DFT results

hybrid DFT (HSE06) gives interstitial H next to interstitial H in monoclinic HfO2 (space group P21/c) (net spin 0 μB at charge +2 and 1 μB at charge +1) (remark: one charge is never the lowest (negative U); the pair isn't bound at some charges; such energies were too low in their lab check) a vertical photoionization energy (electron release from charge +1) of 1.37 eV.